Computed values

| compound | symmetry | method | result |
|---|---|---|---|
| YCoWO6 | Pna21 | HSE | computed band gap Eg 3.2 eV |
| Rh3Bi2S2 | R-3m | r²SCAN | atomic volume 19 Å³ per atom |
| Y2CTe | Fd-3m | r²SCAN | computed band gap Eg 0.0 eV |
| Ti8NbGa2SbH3 | P4/mmm | GGA-PBEsol | bulk modulus K 141 GPa |